DFT results

FeCo5 (P-1) / r2SCAN meta-GGA / mean Bader basin volume (Fe): 10.7 Å³ / mean Bader basin volume (Co): 11.2 Å³
La2NpO6 (C2/m, no. 12) / r²SCAN+U / mean Bader basin volume (La): 18.0 Å³ / mean Bader basin volume (Np): 13.9 Å³ / mean Bader basin volume (O): 13.3 Å³
FeNiP6 (C2/m, no. 12) / r2SCAN meta-GGA / mean Bader basin volume (Fe): 10.1 Å³ / mean Bader basin volume (Ni): 10.7 Å³ / mean Bader basin volume (P): 15.8 Å³
CsRb4CuO2Se (P4/mmm) / r²SCAN+rVV10 / mean Bader basin volume (Cs): 34.2 Å³ / mean Bader basin volume (Rb): 29.3 Å³ / mean Bader basin volume (Cu): 30.0 Å³ / mean Bader basin volume (O): 17.2 Å³ / mean Bader basin volume (Se): 51.0 Å³